Simulation summary

Compound; Symmetry; System; Method; Energy of formation [eV]
BeNa2SiO4; #29; point defect V_O×, O-rich conditions; r2SCAN; 6.40